First-principles data

bare (110) face of copper, reaction [C6H6N]* + MoCl5 → Cl* + [C6H6N]MoCl4* at a full inhibitor layer of aniline (bound by aniline → C6H6N* + ½ H2; 3.7 per nm²), surface cell area 1.08 nm²
functional: r²SCAN+rVV10
remark: an unconfirmed saddle
transition-state Mo–N distance (reacting atoms): 2.78 angstrom
transition-state Mo–Cl distance (reacting atoms): 2.52 angstrom
transition-state Cl–Cu distance (reacting atoms): 3.16 angstrom
transition-state N–Cu distance (reacting atoms): 2.11 angstrom

bare amorphous Al2O3, reaction Ru(dmbd)(CO)3 → RuC9H10O3* (in which its C bonds to the surface's O; Ru(dmbd)(CO)3 = tricarbonyl(2,3-dimethylbutadiene)ruthenium), 1.11 nm² cell
functional: ωB97M-V//r²SCAN+rVV10
remark: not checked against measurements; one patch of a glass that a learned potential made
reaction energy before product desorption, relative to the separated reactants: -1.36 eV

Cu2O(100) with 5.6 bridging OH per nm² (a model of copper's native oxide), carrying the product of Mo(cht)(CO)3 → Mo(cht)(CO)2* + CO, H2 adsorbed, surface cell area 1.43 nm²
functional: HSE06-D3(BJ)//r²SCAN+rVV10
remark: not checked against measurements; the reference surface relaxed to a lower form
molecular E_ads, negative for exothermic adsorption: -0.12 eV

TiN(100) (clean surface), reaction Co(CO)3(NO) → O* + C3CoNO3* at a full inhibitor layer of aniline (bound by aniline → C6H6N* + ½ H2; 4.5 per nm²), less one molecule per cell,, surface cell area 1.78 nm²
functional: rev-vdW-DF2//r²SCAN+rVV10
remark: not checked against measurements; the top may be a constrained point on the way into the layer
ETS relative to the separated reactants: -0.11 eV
ETS(inhibited) − ETS(uninhibited), each at its best site: 1.13 eV

Si(110), with one H on each top Si atom, reaction Si-H* + HfCp(NMe2)3 → Si-Hf(C5H5)(NMe2)2* + HNMe2 (HfCp(NMe2)3 = (cyclopentadienyl)tris(dimethylamido)hafnium), 1.25 nm² cell
functional: rev-vdW-DF2//r²SCAN+rVV10
remark: r2SCAN+rVV10 missed its lab check on barriers; a higher saddle may lie on the way
energy barrier with respect to the adsorbed state: 0.65 eV
ETS relative to the separated reactants: 0.06 eV

a-HfO2 (6.7 OH/nm²), H2O adsorbed on a full inhibitor layer of 2,2,6,6-tetramethyl-3,5-heptanedione (enol) (bound by Hthd + OH* → C11H19O2* + H2O; 1.7 per nm²), surface cell area 1.19 nm²
functional: rev-vdW-DF2//r²SCAN+rVV10
remark: r2SCAN+rVV10 missed its lab check on layers' densities and losses; one patch of a glass that a learned potential made
molecular E_ads, negative for exothermic adsorption: -1.01 eV

bare (10-10) face of ruthenium, reaction Hf(NMe2)4 → Hf(NMe2)3* + NMe2* (Hf(NMe2)4 = tetrakis(dimethylamido)hafnium) at a full inhibitor layer of (dimethylamino)trimethylsilane (bound by SiMe3(NMe2) → SiC5H14N* + ½ H2; 2.2 per nm²), surface cell area 0.92 nm²
functional: r²SCAN+rVV10
remark: not checked against measurements; r2SCAN+rVV10's magnetism here may be an artefact; the inhibitors move aside, over an unknown barrier
reaction energy before product desorption, relative to the separated reactants: 0.88 eV

bare Cu(111) versus amorphous Al2O3 with 7.2 F per nm², initial uptake of tetrakis(tert-butoxo)hafnium with no inhibitor, precursor at 10 Pa
functional: transition-state theory on optB88-vdW//r²SCAN+rVV10 (no better than guessing on published processes)
remark: r2SCAN+rVV10 missed its lab check on sticking probabilities; first steps on ideal surfaces, not a film's selectivity; one patch of a glass that a learned potential made; the limits are for a further step that takes 1 s or no time; the slab has a lower form; this approach missed its lab check on selectivity; uptake on fluorinated Al2O3 may be too high
lower limit of log10 of the uptake rate on copper (111) over that on fluorinated Al2O3 at 250 °C: -4.0
lower limit of log10 of the uptake rate on copper (111) over that on fluorinated Al2O3 at 350 °C: -6.5
upper bound on log10 of the ratio of the uptake rate on Cu(111) to that on fluorinated Al2O3 at 250 °C: -1.0
upper bound on log10 of the ratio of the uptake rate on Cu(111) to that on fluorinated Al2O3 at 350 °C: -2.1

bare W(110), reaction MoCl5 → MoCl4* + Cl* at a full inhibitor layer of phenol (bound by phenol → C6H5O* + ½ H2; 2.7 per nm²), 1.48 nm² cell, gas at 10 Pa
functional: transition-state theory on r²SCAN+rVV10
remark: not checked against measurements; a higher saddle may lie on the way; the inhibitors move aside, over an unknown barrier; with estimated vibrations
log10 of the first-order pre-exponential factor for reaction of the adsorbed species in s⁻¹ at 400 °C: 13.2
log10 k_fwd (k_fwd in s⁻¹, adsorbed reactant) at 400 °C: 3.9

amorphous Ta2O5 with 4.7 OH per nm², carrying the product of O-H* + Mo(NtBu)2(NMe2)2 → O-Mo(NtBu)2(NMe2)* + HNMe2, reaction Mo(NtBu)2(NMe2)* + H2 → MoH(NtBu)(NHtBu)(NMe2)*, 1.27 nm² cell, gas at 10 Pa
functional: transition-state theory on optB88-vdW//r²SCAN+rVV10
remark: not checked against measurements; one patch of a glass that a learned potential made; the reference surface relaxed to a lower form; the slab has a lower form; with estimated vibrations
log10 k_fwd (k_fwd in s⁻¹, adsorbed reactant) at 250 °C: -4.2

amorphous MoO3 with 4.1 OH/nm² (model of the native oxide on Mo), reaction O-H* + Ru(EtCp)2 → O-Ru(EtCp)* + EtCpH (Ru(EtCp)2 = bis(ethylcyclopentadienyl)ruthenium) at a full inhibitor layer of (dimethylamino)trimethylsilane (bound by SiMe3(NMe2) + H* → SiC3H9* + C2H7N; 2.7 per nm²), less one molecule per cell,, surface cell area 1.46 nm²
functional: HSE06-D3(BJ)//r²SCAN+rVV10
remark: not checked against measurements; one patch of a glass that a learned potential made
reaction energy before product desorption, relative to the separated reactants: 0.21 eV
reaction energy between isolated reactants and isolated products: 1.60 eV

methylated amorphous SiO2 (a model of SiOCH), with 2.8 Si-CH3 and 1.4 OH per nm², reaction AlH3(NMe3) → AlH3* + NMe3 (AlH3(NMe3) = trihydrido(trimethylamine)aluminium) at a full inhibitor layer of (dimethylamino)trimethylsilane (bound by SiMe3(NMe2) + H* → SiC3H9* + C2H7N; 0.7 per nm²), 1.45 nm² cell, gas at 10 Pa
functional: transition-state theory on rev-vdW-DF2//r²SCAN+rVV10
remark: not checked against measurements; no saddle was found; one patch of a glass that a learned potential made; the products lie above the transition state; the slab may have a lower form; with estimated vibrations
log₁₀ of the net reaction rate per surface site (s⁻¹) at 150 °C, side reactions ignored: -4.1
log₁₀ of the net reaction rate per surface site (s⁻¹) at 250 °C, side reactions ignored: -3.1
log₁₀ of the net reaction rate per surface site (s⁻¹) at 350 °C, side reactions ignored: -2.5

amorphous Si3N4 with 4.3×10¹⁴ cm⁻² NH2 and 4.3×10¹⁴ cm⁻² NH, reaction N-H* + Ru(EtCp)2 → N-Ru(EtCp)* + EtCpH (Ru(EtCp)2 = bis(ethylcyclopentadienyl)ruthenium) at a full inhibitor layer of (3-aminopropyl)triethoxysilane (bound by APTES → SiC9H22NO3* + H*; 1.7 per nm²), 10 Pa gas pressure, 1.16 nm² cell
functional: transition-state theory on optB88-vdW//r²SCAN+rVV10
remark: not checked against measurements; an unconfirmed saddle; its edge-sharing tetrahedra may be unusually reactive; one patch of a glass that a learned potential made; the reference layer relaxed to a lower form; the separated products may be too high; the slab has a lower form; with estimated vibrations
log₁₀ of the net reaction rate per surface site (s⁻¹) at 150 °C, side reactions ignored: -19.6
log₁₀ of the net reaction rate per surface site (s⁻¹) at 250 °C, side reactions ignored: -16.1
log₁₀ of the net reaction rate per surface site (s⁻¹) at 350 °C, side reactions ignored: -13.7

4H-SiC(0001), with one H on each top Si atom, MoCl5 adsorbed, 0.98 nm² cell, gas at 10 Pa
functional: transition-state theory on rev-vdW-DF2//r²SCAN+rVV10
remark: not checked against measurements; on the hexagonally stacked one of this polytype's two terraces
log10 of the equilibrium fractional coverage by the intact molecule at 250 °C, ignoring reactions: -10.1

uncovered cubic TaN(100) in a distorted form, reaction Hf(NMe2)4 → C8H23HfN4* + H* (by C-H scission, on the surface's metal atoms; Hf(NMe2)4 = tetrakis(dimethylamido)hafnium) at a full inhibitor layer of bis(dimethylamino)dimethylsilane (bound by SiMe2(NMe2)2 → SiC4H12N* + C2H6N*; 1.3 per nm²), less one molecule per cell,, surface cell area 1.54 nm²
functional: r²SCAN+rVV10
remark: the ideal slab's distortion is peculiar to this cell
partial charge of the reacting C atom at the transition state from Bader analysis: 0.10 e
partial charge of the reacting H atom at the transition state from Bader analysis: -0.22 e

hydroxylated monoclinic ZrO2(-111), with 4.5 bridging OH per nm², reaction Si(nPr)(OMe)3 → Si(nPr)(OMe)2* + OMe* (with one of the surface's OH pulled off it and onto the Si; Si(nPr)(OMe)3 = trimethoxy(propyl)silane), 1.33 nm² cell
functional: HSE06-D3(BJ)//r²SCAN+rVV10
remark: not checked against measurements
reaction energy before product desorption, relative to the separated reactants: -2.13 eV

bare Co(0001), tetrakis(dimethylamido)hafnium adsorbed on a full inhibitor layer of butylphosphonic acid (bound by BuPO3H2 → PC4H10O3* + ½ H2; 5.4 per nm²), less one molecule per cell,, 1.47 nm² cell
functional: transition-state theory on optB88-vdW//r²SCAN+rVV10
remark: not checked against measurements; with estimated vibrations
base-10 logarithm of the rate constant for desorption of the intact molecule in s⁻¹ at 150 °C: 9.0
base-10 logarithm of the rate constant for desorption of the intact molecule in s⁻¹ at 250 °C: 10.9
base-10 logarithm of the rate constant for desorption of the intact molecule in s⁻¹ at 350 °C: 12.2

Mo(110) with a (2×1) overlayer of 0.5 ML O in threefold hollow sites, reaction RuCp2 → C10H9Ru* + H* (by C-H scission, with the H going to the surface's O; RuCp2 = bis(cyclopentadienyl)ruthenium), surface cell area 1.12 nm²
functional: rev-vdW-DF2//r²SCAN+rVV10
remark: r2SCAN+rVV10 missed its lab check on barriers
energy barrier with respect to the adsorbed state: 0.64 eV
ETS relative to the separated reactants: -0.02 eV

OH-covered wurtzite CoO(0001) (5.7 bridging OH/nm²) as a model for the native oxide on Co, reaction C2H5O* + H2 → EtOH + H* at a full inhibitor layer of ethanol (bound by EtOH + OH* → C2H5O* + H2O; 5.7 per nm²), surface cell area 1.40 nm²
functional: rev-vdW-DF2//r²SCAN+rVV10
remark: r2SCAN+rVV10 missed its lab check on layers' densities and losses; the reference surface relaxed to a lower form; this method nearly closes the oxide's gap
ETS relative to the separated reactants: 0.46 eV
reaction energy before product desorption, relative to the separated reactants: 0.10 eV
reaction energy between isolated reactants and isolated products: 0.81 eV
overall energy change from isolated reactants to isolated products (with annealing of the surface): 0.63 eV
energy required to desorb the gaseous product: 0.70 eV

bare C54 TiSi2(001) surface, reaction MoO2Cl2 → MoO2Cl* + Cl* at a full inhibitor layer of butylphosphonic acid (bound by BuPO3H2 → PC4H10O3* + H*; 3.8 per nm²), less one molecule per cell,, 10 Pa gas pressure, 1.57 nm² cell
functional: transition-state theory on r²SCAN+rVV10
remark: not checked against measurements; from a constrained structure, not a true saddle; no saddle was found; the slab has a lower form; with estimated vibrations
log₁₀ of the net reaction rate per surface site (s⁻¹) at 250 °C, side reactions ignored: 4.2
log₁₀ of the net reaction rate per surface site (s⁻¹) at 400 °C, side reactions ignored: 4.2
log₁₀ of the net reaction rate per surface site (s⁻¹) at 550 °C, side reactions ignored: 4.1

Si0.5Ge0.5(100), with OH on each dimer's Si and H on its Ge, on alternate sides of the row, inhibitor layer of butanethiol (bound by BuSH → C4H9S* + H*, opening a bond of the surface), 1.22 nm² cell
functional: optB88-vdW//r²SCAN+rVV10
remark: r2SCAN+rVV10 missed its lab check on layers' densities and losses; this layer may not form
reaction energy per molecule for raising the grafting density from 0 to 0.8 nm⁻²: -0.99 eV

TiN(111) bearing a full monolayer of O on the next N sites, one third of them capped with H, vs. amorphous SiO2 at 4.1 OH/nm², initial uptake of (benzene)(1,3-cyclohexadiene)ruthenium with no inhibitor, partial pressure of the precursor: 10 Pa
functional: transition-state theory on rev-vdW-DF2//r²SCAN+rVV10 (no better than guessing on published processes)
remark: this method missed its lab check on sticking probabilities; first steps on ideal surfaces, not a film's selectivity; one patch of a glass that a learned potential made; the limits are for a further step that takes 1 s or no time; the slab has a lower form; this approach missed its lab check on selectivity; uptake on SiO2 may be too low; uptake on oxidised TiN may be too low
lower limit of log10 of the uptake rate on oxidized TiN over that on SiO2 at 150 °C: -13.9
lower limit of log10 of the uptake rate on oxidized TiN over that on SiO2 at 250 °C: -13.7
lower limit of log10 of the uptake rate on oxidized TiN over that on SiO2 at 350 °C: -13.6
upper limit of log10 of the uptake rate on oxidized TiN over that on SiO2 at 150 °C: -7.8
upper limit of log10 of the uptake rate on oxidized TiN over that on SiO2 at 250 °C: -3.5
upper limit of log10 of the uptake rate on oxidized TiN over that on SiO2 at 350 °C: -0.5